At the DFT (PBEsol) level, Au_{Be} in wurtzite-derived beryllium silicon nitride (1 in every 8 substituted) shows a calculated widest gap in the density of states around EF of 3.444 eV and a calculated energy gap between occupied and unoccupied states of 0.234 eV.
At the BEEF-vdW level, a neutral Ni vacancy in VNiGa [I4mm] (27-atom cell) shows an electronic DOS in a window of about ±0.4 eV centered on the Fermi energy of 0.792 states/eV per atom.